Crystal, Symmetry, Case, Functional, Remark, Result
aqueous cleavage of the Si-Si bond of SiH2-SiH2 in the ring SiH2(SiH2)3 (a cluster model of amorphous silicon) by F⁻, -, "3 added explicit waters, c(etchant) = 1 mol/L, along the associative path", ωB97M-V/SMD//B3LYP-D4, this method missed its lab check, "Gibbs energy of the reactant complex relative to the separated reactants (25 °C) 22.0 kJ/mol; Gibbs energy of the first transition state relative to the separated reactants (Si-F forms, 25 °C) 49.8 kJ/mol; Gibbs energy of the first intermediate relative to the separated reactants (adduct, 25 °C) 36.9 kJ/mol; Gibbs energy of the second transition state relative to the separated reactants (Si-Si breaks, 25 °C) 38.1 kJ/mol; Gibbs energy of the second intermediate relative to the separated reactants (with the bond broken and a new group on the center, 25 °C) 28.3 kJ/mol; Gibbs energy of the third intermediate relative to the separated reactants (with the bond broken and a new group on the center, 25 °C) 30.2 kJ/mol"
pristine TiN(100), -, "reaction [C4H9S]* + Zr(NMe2)4 → NMe2* + [C4H9S]Zr(NMe2)3 (Zr(NMe2)4 = tetrakis(dimethylamido)zirconium) at a full inhibitor layer of butanethiol (bound by BuSH → C4H9S* + ½ H2; 5.6 per nm²), less one molecule per cell,, 1.78 nm² supercell", r2SCAN+rVV10, "not checked against measurements; a higher saddle may lie on the way; from a constrained structure, not a true saddle; the reference layer relaxed to a lower form", transition-state energy (relative to the separated reactants) 2.46 eV
an isolated pair of neutral Ca and Mo atoms, -, "lowest electronic state found, relative to the separate atoms", scalar-relativistic r2SCAN, not checked against measurements, interaction energy (0.25 Å apart) 8891.3 eV; interaction energy (0.3 Å apart) 5894.4 eV; interaction energy (0.35 Å apart) 4060.5 eV; interaction energy (0.4 Å apart) 2807.1 eV; interaction energy (0.45 Å apart) 2010.1 eV; interaction energy (0.5 Å apart) 1482.8 eV
H-capped (001) face of silicon with 2×1 periodicity, -, "band of the rock of SiH2 bonded to two Si (the lower in wavenumber of 2 such; one mode per cell) at the reacting site before the step H* + H* → H2(g) (with one atom from each of two neighbouring top atoms that aren't dimerised (SiH-H and SiH-H); each site atom also has an outer H), cell area 2.4 nm²", rev-vdW-DF2, "not checked against measurements; less sure, as it couples to atoms that were held", "infrared intensity (per cell, field normal to the surface) 0.0 km/mol"
WOF₄* + SiCl₃* → WOF₃* + SiCl₃F* on tetragonal WSi₂(112) (Si termination), -, -, rev-vdW-DF2, this method puts whole depositions too far uphill, reaction energy (each species adsorbed separately) -1.12 eV
monoclinic HfO₂, "P2₁/c, No. 14", "Sn(Hf)–Nᵢ center, charge +3, C1 symmetry, atom: the defect's N, with 3 O, 1 Sn and 2 Hf as neighbours", r²SCAN, the structure may be metastable in r2SCAN, "on-site force constant (stiffest axis, with all other atoms held) 43.7 eV/Å²; on-site force constant (middle axis, with all other atoms held) 27.6 eV/Å²; on-site force constant (softest axis, with all other atoms held) 23.2 eV/Å²"
alpha-Al₂O₃, -, "Se(O), electrically neutral, 1x10^20 defects/cc", r2SCAN + T-matrix and Boltzmann transport, this method missed its lab check, mean phonon-defect scattering rate from the force-constant change alone (2 THz) 0.76 ns⁻¹; mean phonon-defect scattering rate from the force-constant change alone (3 THz) 4.5 ns⁻¹; mean phonon-defect scattering rate from the force-constant change alone (4 THz) 19 ns⁻¹; mean phonon-defect scattering rate from the force-constant change alone (6 THz) 210 ns⁻¹; mean phonon-defect scattering rate from the force-constant change alone (8 THz) 180 ns⁻¹; mean phonon-defect scattering rate from the force-constant change alone (12 THz) 200 ns⁻¹
CH₂CNH on Ni-terminated delta-Ni₂Si(100) (axes b < a < c), -, -, rev-vdW-DF2, -, zero-point energy change on adsorption 0.08 eV; net Bader charge on the adsorbate -0.23 e; work function change on adsorption (one adsorbate per 1.05 nm²) -0.73 eV; highest harmonic wavenumber of the adsorbate 3318 cm-1
zinc-blende Ge₀.₅Si₀.₅, -, "Pb(Si), ordered approximant, zero net defect charge", HSE06, -, on-site force constant of Pb (in any direction) 11.7 eV/Å²
gas-phase dissociative electron attachment e⁻ + SiH3(CH2Ph) → SiH3 + CH2Ph⁻, -, -, CCSD(T)//ωB97X-D3(BJ), not checked against measurements, thermochemical threshold energy at 0 K 2.31 eV
Zn(SH)⁺ formation from gas-phase ZnH(SH) (e⁻ + ZnH(SH) → Zn(SH)⁺ + H + 2e⁻), -, -, ωB97M-V//ωB97X-D3(BJ), not checked against measurements, thermochemical threshold energy at 0 K 11.48 eV
ordered Ga₀.₁₂₅Al₀.₈₇₅N, "Cm, No. 8", "Niᵢ, ordered alloy", r2SCAN with HSE06 band edges, a lower state may be missing; less sure for a partly filled d or f shell; the host's gap may be too narrow, transition level above valence band (+2/+1) 1.86 eV; transition level below conduction band (+2/+1) 3.37 eV; transition level above valence band (+1/0) 2.56 eV; transition level below conduction band (+1/0) 2.67 eV
a shorted capacitor of tetragonal (P4mm) BaTiO3 (001) between RuO2-ended SrRuO3(001) electrodes, -, "17 cation planes thick, ending in BaO, cubic perovskite SrRuO3 strained to fit the film, abrupt single-domain model, with Pb in place of all the outermost cations at its top interface, polarized away from the top interface", RPBE on r2SCAN+rVV10 geometries, "not checked against measurements; a band edge is near the Fermi level in r2SCAN+rVV10, so carriers may spill into the film", out-of-plane electric field in the film (negative if it opposes the polarization) -2.0 MV/cm
w-AlN with 4.17% P on the anion sublattice, -, "Al₄₈P₂N₄₆ periodic cell, no epitaxial constraint, relaxed lattice", r2SCAN+rVV10, -, volume per cation site 21.36 Å³; c/a ratio 1.600; mean internal parameter u 0.3822
the reaction BH2F* → BH2* + F* on Mo(321), -, -, RPBE//rev-vdW-DF2, not checked against measurements, reaction energy (each species adsorbed separately) -1.28 eV
gas-phase reaction Si(OtBu)4 → Si(OH)(OtBu)3 + Me2C=CH2, -, -, r2SCAN-D4//PBE0-D3(BJ), not checked against measurements, activation enthalpy at 298 K (one step) 208.9 kJ/mol
D022 NbAl₃, "I4/mmm, No. 139", "D0_22 phase, single-crystalline, specularity parameter p = 0, average over crystal orientations", RPBE + a Boltzmann size-effect model, not checked against measurements; its bulk resistivity comes from a calculation that missed its lab check, square-wire resistivity at 295 K (5 nm wide) 186 μΩ cm; square-wire resistivity at 295 K (10 nm wide) 109 μΩ cm; square-wire resistivity at 295 K (20 nm wide) 68.6 μΩ cm; square-wire resistivity at 295 K (50 nm wide) 42.9 μΩ cm
"vacant O site with NH introduced, near the interface of amorphous HfO₂ on amorphous InGa₃Zn₂O₈", -, 0.2 angstroms inside the HfO₂ (amorphous) from interface 1, HSE06, one site in one model; the passivant doesn't stay bonded at the defect, "net spin moment (charge state +4) 2 μB; largest Hirshfeld spin of one atom, on N (charge state +4) 1.04 μB"
In-doped rutile TiO₂ with 1 In replacing Ti and 1 interstitial H per 8 formula units, -, "most stable ordering identified (P1), optimized at zero stress, undistorted rutile axes labeled so that a ≤ b", PBEsol, not checked against measurements, lattice constant a 4.594 Å; lattice constant b 4.722 Å; lattice constant c 2.991 Å; volume per formula unit 32.43 Å³; largest deviation of a cell angle from 90° 1.6 degrees
gas-phase protolysis Ir(EtCp)(chd) + N2H4 → Ir(NH2NH)(chd) + EtCpH, -, "EtCpH: 1-ethylcyclopentadiene, chd: 1,3-cyclohexadiene", r2SCAN-D4//ωB97X-D3(BJ), the same calculation in ωB97M-V missed its lab check on activation energies; the saddle lies below the separated products, "activation enthalpy at 298 K (from separated reactants, singlet path) 109.0 kJ/mol"
amorphous indium gallium oxide (In:Ga = 1:5 in atomic ratio) with interstitial hydrogen, -, "sample #4 (180 atoms), Fermi level at the CBM, relative to ½H₂", HISS, a learned potential made the glass; not checked against measurements, "formation energy at the most stable site (charge +1) -0.23 eV; formation energy at the most stable site (charge -1, counting only the hydride at -1) -0.44 eV"
CF₄/fluorinated w-ZnO(101̄0) (11.9 F nm⁻²), -, associative (non-dissociative) adsorption at 0.75 nm⁻², RPBE-D3//r2SCAN+rVV10, "not checked against measurements; the surface is metastable, as it has a lower form", adsorption energy (negative if bound) -0.13 eV
gas-phase dissociative electron attachment e⁻ + n-C3F7OCH3 → CH3OCFCF2CF3 + F⁻, -, parent molecule: heptafluoropropyl methyl ether, ωB97M-V//ωB97X-D3(BJ), not checked against measurements, thermochemical threshold energy at 0 K 1.84 eV
bare niobium (110) facet, -, "etch step XeF2(g) → F (on 3 Nb) + XeF (on 3 Nb) (XeF2 breaking its Xe-F bond), 1.23 nm² surface cell", r2SCAN+rVV10, -, zero-point correction to the reaction energy (from the separated reactants to the product) -0.01 eV
amorphous InGaZnO4 (cooled at 3 K/ps), -, "O atom (bonded to 2 In, 1 Ga and 1 Zn; 3.61 Å from the defect) at interstitial H (charge -1; as a hydroxyl; nearest metals Ga at 2.4 Å, Ga at 2.5 Å, Zn at 2.5 Å, Ga at 2.8 Å and In at 2.8 Å)", r²SCAN, "such values missed their lab check; a learned potential made the glass; the structure isn't a minimum in HSE06; metals trap two of the electrons, and in HSE06 such forms are almost never as stable as charge +1; includes a lasting rearrangement of the glass", quadrupole coupling C_Q of ¹⁷O -1.70 MHz; field-gradient asymmetry η 0.75
bare Cu(111), -, "Al atom (in C4H13AlN; bonded to 2 H and N, and to 3 Cu of the surface) of reacted AlH3(NEtMe2) (split into C4H13AlN (on Cu) and H (on Cu)), coverage 1.14 per nm²", RPBE ΔSCF on r2SCAN+rVV10 geometries, "its lab check passed, but had no case like this; its calibration, in a metal, may not carry over; other products may be lower", "core-level Al 2p3/2 binding energy (from the Fermi level, calibrated to one measured line) 73.04 eV"
zinc-blende GaAs, -, "O(As), charge 0, spin 1/2, about C3v symmetry, nucleus: As with 4 Ga at 2.44 to 2.46 Å, 2.46 Å from the atom with the most spin, mean of 3 alike", r2SCAN on HSE06 geometries, this charge is never the stable one; the isotropic part lacks core polarization; in a test radical the isotropic part was over 25% off the all-electron value, isotropic ⁷⁵As hyperfine coupling a 90.5 MHz; axial ⁷⁵As hyperfine coupling b (A∥ = a + 2b) 15.1 MHz
single Cu adatom on the W_0.75Pb_0.25 top layer of W(110), -, -, RPBE, not checked against measurements; the added element's arrangement is assumed, hopping diffusion barrier in the easiest direction 0.714 eV
gaseous AlMe2(OSiH3)⁺, -, "doublet, cation of: dimethyl(siloxo)aluminium", ωB97X-D3(BJ), -, Hirshfeld charge on the Al atom 0.80 e; least positive Hirshfeld charge on one methyl ligand 0.04 e; most positive Hirshfeld charge on one methyl ligand 0.30 e; Hirshfeld charge on the siloxo ligand -0.15 e; Hirshfeld spin population on the Al atom 0.11; lowest Hirshfeld spin population on one methyl ligand 0.17
rearranged F-containing amorphous SiO₂ after replacement of 1.4 O/nm² with 2 F each, -, 1.45 nm² surface cell, r2SCAN+rVV10, from a provisional projection; one patch of a glass that a learned potential made, mean F-Si ICOHP (added F bonded to 1 Si) -9.11 eV; mean F-Si bond order ICOBI (added F bonded to 1 Si) 0.68
hydrogenated amorphous SiCN with 39 atomic percent hydrogen (simulated as Si₃₆N₂₂C₂₈H₅₄), -, "reaction Si-N + NH3 → Si-NH2 + H-N of one molecule with one Si-N bond, at one 1.72 Å bond picked as typical, with the attacked Si bonded to 2 N and 2 C, and the leaving N to 3 Si at angles of 113° and 121° to the bond, in the product", r2SCAN+rVV10, the glass is a bond-switching model; other bonds change too; the attacked bond doesn't fully break, Bader charge of the attacked Si 2.94 e; Bader charge of the leaving N -1.94 e; Bader charge of the molecule's N -1.60 e; Bader charge of the transferred H 0.40 e
Si at the coincidence interface of Mo(110) with Si-terminated 3C-SiC(111), -, "substituting on the most open Mo site, one solute atom per 0.84 nm², matched at 6:5 surface cells, rotated by 19.5°, SiC strained by 2.3% and 0.2%", r²SCAN, "not checked against measurements; an idealized interface, with no sites tried inside the SiC", segregation energy from a substitutional site in bulk Mo (negative if bound) 0.40 eV